With DFT (r2SCAN), we obtain for Cu (copper) (Fm-3m) (in shear on (001) along [100], other stresses relaxed) a distance between the Cu-Cu neighbours that the load stretches most (at 0% shear strain) of 2.527 Å, a distance between the Cu-Cu neighbours that the load stretches most (at 1.4% shear strain) of 2.546 Å, a distance between the Cu-Cu neighbours that the load stretches most (at 3.5% shear strain) of 2.578 Å, a distance between the Cu-Cu neighbours that the load stretches most (at 7% shear strain) of 2.642 Å, a distance between the Cu-Cu neighbours that the load stretches most (at 8.8% shear strain) of 2.680 Å and a distance between the Cu-Cu neighbours that the load stretches most (at 10.5% shear strain) of 2.723 Å.